Simulation summary

LaYH2O4 (P-1, no. 2), superlattice with 2/2 periodicity by MACE-MPA-0 (machine-learned potential) → bulk modulus B_0 97 GPa
Mn2CuCoSn2 intermetallic (P-6m2, no. 187) by PET-OMat-S (machine-learned potential) → bulk modulus B_0 95 GPa
ordered CsNaTe0.5S0.5 (P4mm, no. 99), superlattice with 1/1 periodicity by PBE+D3(BJ) → bulk modulus B_0 19 GPa
La2Pt4AlGeSi2 (P21/m, no. 11), superlattice with 2/2 periodicity by MACE-MPA-0 (machine-learned potential) → bulk modulus B_0 113 GPa
ordered KSn0.5Ge0.5Sb (P3m1, no. 156), superlattice with 1/1 periodicity by DFT (LDA) → bulk modulus B_0 28 GPa
ordered Mg0.25Cd0.25Hg0.5Te (Pc, no. 7), superlattice with 2/2 periodicity by SevenNet-0+D3(BJ) (machine-learned potential) → bulk modulus B_0 39 GPa
In4P2SbAs (Pmm2), 1 + 1 superlattice by PET-MAD-S 1.6 (machine-learned potential) → bulk modulus B_0 56 GPa
Rb2Au6P2IBr (P3m1), 1 + 1 superlattice by AM05 → bulk modulus B_0 12 GPa
ordered ScTa0.5Nb0.5O4 (Cmmm, no. 65), superlattice with 1/1 periodicity by DFT (PBE) → bulk modulus B_0 185 GPa
CsRbSnCl6 (R-3m), 2 + 2 superlattice by PET-OMat-S (machine-learned potential) → bulk modulus B_0 9 GPa
NiPdGe2 (nickel palladium germanide) (P21/m, no. 11), superlattice with 1/1 periodicity by MACE-MPA-0 (machine-learned potential) → bulk modulus B_0 114 GPa
cubic gallium arsenide by DFT (LDA) → bulk modulus B_0 76 GPa [observed: bulk modulus 75 GPa (cubic)]